crystal  space group  system  method  work function [eV]
NbMo5(0 1 0) slab  C2/m  8.9 Å film  BEEF-vdW  4.70